DFT results

[SevenNet-l3i5 (machine-learned potential)] ordered Mg₀.₂Zn₀.₈O (Immm), (010)-oriented surface, film thickness 4.3 Å: surface energy = 0.60 J/m2
[r2SCAN meta-GGA] K2TiWN4 (I-4), neutral Ti-on-K antisite (site 1 of 2), 40-atom cell: net spin moment of the cell = 3 μB, largest spin moment on one atom = 1.631 μB
[r2SCAN meta-GGA] Fr8Hg2AsP3 (Pm): mean electron mass = 0.25 m_e
[DFT-LDA] Ge2 Mn1 Ni1 Y1 (I4̄m2) (remark: doubtful: it includes the strain energy of another functional's geometry): energy of formation = -0.52 eV/atom
[r2SCAN meta-GGA] ordered Ba₀.₅Sr₀.₅Al₂S₂Se₂ (C222): volume = 26.5 Å³/atom
[N12-SX] P1 Sc2 Te2, two-dimensional (2D) nanosheet: density of states within about 0.4 eV of the Fermi level = 0.349 states/eV per atom
[r2SCAN meta-GGA] K2HF (R-3m), neutral Cu interstitial, 52-atom cell: calculated widest gap near the Fermi level = 3.004 eV, calculated gap between filled and empty levels = 0.000 eV
[HSE12s] Ag1 Al3 Ti2 (P3m1), (112̄0)-oriented surface, film thickness 8.7 Å: work function = 3.73 eV
[r2SCAN meta-GGA] FrTl2F7 (Cmmm), neutral F interstitial, 30-atom cell: largest shift of a host atom = 0.416 Å
[GGA-PBEsol] ordered Mg₀.₄Zn₀.₆S₀.₈Se₀.₂ (Cm), V(Zn)⁰ (next to 4 S), simulation box of 30 atoms (remark: doubtful: the moment doesn't fit the electron count, so bands are partly filled on this k-mesh): net spin moment of the cell = 0.674 μB, largest spin moment on one atom = 0.126 μB
[r2SCAN meta-GGA] K5AuCl4 (C2/m), (010) surface, 6.7 Å film: electron affinity = 1.22 eV
[r2SCAN meta-GGA] Ag4 Au1 In1 (Cmmm), (100)-oriented surface, film thickness 8.2 Å: surface energy = 0.96 J/m2
[vdW-DF3-opt1] Ba2SrAlO (P4/mmm): volume = 30.0 Å³/atom
[r2SCAN meta-GGA] C3 Nb2 Ta4 (P3m1), P(C) (site 1 of 3), on 1 of 12 sublattice sites: lattice constant a = 3.145 Å, lattice constant c = 14.91 Å, mean distance from the doped site to its 6 nearest neighbours = 2.326 Å, change in volume per atom = 2.009 %
[GGA-PBEsol] Ge7 Ni12 Pt2 (P6̄), Si(Ge) (site 1 of 3), on 1 of 14 sublattice sites: substitution energy = -0.68 eV
[RPA@r2SCAN] Hf3TiN4Se2 (Cm): energy of mixing from Ti2N2Se and Hf2N2Se in the P-3m1 structure = 15.48 meV/atom
[v2-sregTM] Ag1 In3 S8 Sn2 (R3m), Br(S) (next to 1 Ag, 2 In and 1 Sn), on 1 of 16 sublattice sites (remark: doubtful: the average over energy may be far from the value at the Fermi level itself, and can even change the other way): density of states within about 0.4 eV of the Fermi level = 0.071 states/eV per atom
[r2SCAN+D3(BJ)] Pt3 S2 Se3 Te1 (P3m1), V(Se)⁰ (site 3 of 3), simulation box of 36 atoms: mean outward shift of the defect site's first shell of neighbours = 0.019 Å, largest shift of a host atom = 0.088 Å
[r2SCAN-L] Cu1 Mg2 O6 Te1 (P1), V(Mg)⁰ (5-fold site), relative to the pure elements, supercell of 30 atoms (remark: doubtful: it includes the strain energy of another functional's geometry): defect formation energy = 8.02 eV
[GGA-PBEsol] ZnHg3S4 (P63mc): volume = 23.8 Å³/atom
[DFT-LDA] Ir2 Rh1 Te6 (C2/m), Bi(Te) (next to 3 Ir), 4.17% Bi-doped: density of states within about 0.4 eV of the Fermi level = 0.333 states/eV per atom
[GGA-PBEsol] Mo1 O12 W4 (I4/mmm), Ta(W), on 1 of 8 sublattice sites (remark: doubtful): substitution energy = -2.48 eV
[r2SCAN+rVV10] Y3Ir2AgIn3 (P31m), Pd substituting for Ir, 1 in 6: density of states within about 0.4 eV of the Fermi level = 0.565 states/eV per atom
[HSE06 hybrid DFT] Cu2 F8 Zr1 (I422), (101)-oriented surface, film thickness 14.1 Å: mean distance to the nearest neighbour = 1.893 Å, distance between the film's outermost nuclei = 13.16 Å, shortest distance between two atoms = 1.825 Å
[PET-OMat-S (machine-learned potential)] Co1 Ga1 Ir1 Sc1 (F4̄3m), La(Sc), on 1 of 8 sublattice sites: substitution energy = 2.36 eV
[HSE06 hybrid DFT] VRh (P4/mmm), W substituting for V, 1 in 16: density of states within about 0.4 eV of the Fermi level = 0.763 states/eV per atom
[r2SCAN meta-GGA] N6 Sr1 (Fddd): volume = 14.9 Å³/atom
[GGA-PBEsol] ordered Hf₀.₂₅Zr₀.₂₅Ti₀.₅N (P4mm), (110)-oriented surface, film thickness 4.4 Å: density of states within about 0.2 eV of the Fermi level = 0.484 states/eV per atom
[r2SCAN meta-GGA] Hf3 Nb1 S8 (P3̄m1), P(S) (site 3 of 4), on 1 of 24 sublattice sites (remark: doubtful: it includes the strain energy of another functional's geometry): substitution energy = 3.03 eV
[GGA-PBEsol] Al1 Ga2 P2 Sb1 (Fmmm): calculated band gap = 0.00 eV
[HSE06 hybrid DFT] rhombohedral BaTiO₃, Lu(Ti), on 1 of 7 sublattice sites: calculated gap between filled and empty levels = 0.000 eV
[r2SCAN meta-GGA] Br4 Cs2 Mg1 (I4/mmm), (100)-oriented surface, film thickness 13.4 Å: calculated band gap = 3.99 eV